Simulation summary

## Mo5RuAl2 (P-4m2)
PBEsol results
density of states within about 0.4 eV of the Fermi energy: 0.568 states/eV per atom

## Hf2Ti2VN5 (R-3m), neutral Hf-on-V antisite, 40-atom cell
rVV10 results
density of states within about 0.4 eV of the Fermi energy: 0.443 states/eV per atom